Task: estimate the r2SCAN+rVV10 shifted to the HSE06 gap result for triclinic C₁₀H₂₀N₆NiO₈S₂ (P-1).
Answer: refractive index at 589 nm (at 43° from b) 1.56, refractive index at 589 nm (at 30° from a) 1.75 and refractive index at 589 nm (at 44° from c) 1.87

Q: What does DFT (r2SCAN) give for tetragonal Bi₂Cu₂HfO₄Se₂ (I4/mmm)?
A: The hole mass (in the ab plane) is 0.85 m_e and the hole mass (along c) is 0.99 m_e.

Task: estimate the DFT (r2SCAN) result for hexagonal HfZrPd₄Ga₂ (P-6m2).
Answer: computed band gap 0.0 eV

Q: What does r2SCAN+U shifted to the HSE06 gap give for triclinic Mn₂(PO₄)(P₂O₇) (P-1)?
A: The refractive index at long wavelengths is 1.98, the electronic permittivity is 3.91, the refractive index at 589 nm is 2.24, the birefringence at long wavelengths is 0.220, the birefringence at 589 nm is 0.738 and the onset of direct absorption at 1 per μm is 1.90 eV.

Q: What does DFT (r2SCAN) give for monoclinic TiPt₂Zn₃ (C2/m)?
A: The reflectance (450 nm) is 53 %, the reflectance (550 nm) is 56 %, the reflectance (633 nm) is 54 % and the reflectance (650 nm) is 54 %.

Task: estimate the DFT (r2SCAN) result for tetragonal WNi₁₂Ge₃ (P4/mmm).
Answer: energy of formation -0.2 eV/atom

Task: estimate the DFT (r2SCAN) result for tetragonal MoFe₂Ni₉ (P4/mmm).
Answer: absorption of a small sphere in water (400 to 700 nm) 9.4 μm²/μm³ and absorption of a small sphere in water (700 to 1350 nm) 2.6 μm²/μm³

Task: estimate the DFT (r2SCAN) result for monoclinic KTh₂V₃O₁₂ (C2/c).
Answer: electron density of states mass 12 m_e, effective density of conduction states at 300 K 9.8e+20 per cm³, distance to the next conduction band 0.00 eV, hole mass 4.9 m_e, hole density of states mass 6.8 m_e and effective density of valence states at 300 K 4.5e+20 per cm³

Q: What does r2SCAN+U give for triclinic CrSn(BO₃)₂ (P-1)?
A: The electron mass (at 15° from a) is 0.58 m_e, the electron mass (at 13° from b) is 0.61 m_e and the electron mass (at 5° from the normal to the ab plane) is 1.2 m_e.

Q: What does r2SCAN+U give for monoclinic FeMoF₅ (C2/c)?
A: The volume is 14 Å³/atom.

Q: What does DFT (r2SCAN) give for BaSrCa2In4 (R-3m)?
A: The field gradient Vzz (Ba) is -0.20 ×10²¹ V/m², the field gradient's asymmetry (Ba) is 0.00, the quadrupole coupling size (Ba) is 1.15 MHz, the highest NQR line (Ba) is 0.577 MHz, the field gradient Vzz (Sr) is -0.18 ×10²¹ V/m² and the field gradient's asymmetry (Sr) is 0.00.

Task: estimate the hybrid DFT (HSE06) result for ScCrO4 (Fddd).
Answer: computed least direct gap 1.54 eV